Computed values

We ran rev-vdW-DF2 on H loss from cyclo[CH(O)CH2CH2CHCHCH]* to the surface, giving cyclo[CCHCH(O)CH2CH2CH]* + H*, on W(110) (remark: not checked against measurements) and found that its reaction energy with each species adsorbed separately is -0.58 eV.